Simulation summary

sulfur in fcc copper at the (111)/(-1-15)[1-10] asymmetric tilt boundary (Σ = 9) (Cu-site substitution, d = 1.5 Å from the GB plane, GB area per solute 1.00 nm²) was studied in DFT (r2SCAN) (remark: this method missed its lab check), where its E_seg vs. substitutional solute in bulk Cu (E_seg < 0: segregation favored) equals -0.44 eV.